First-principles data

Crystal, System, Functional, Remark, ΔΦ_B for electrons (P away from electrode − P toward electrode) [eV]
"ZrN/Al0.75Sc0.25N/ZrN stack in short circuit ((0001)-oriented wurtzite film, N-terminated (111) electrodes)", "single-domain film of 8 cation layers, zigzag-chain ordering of the minority cation, NaCl-type ZrN coherently strained to the film", LDA on r2SCAN+rVV10 geometries, the same calculation in r2SCAN+rVV10 missed its lab check; an electrode reconstructed; an interface reacted; includes any change in the interface's bonding, 0.50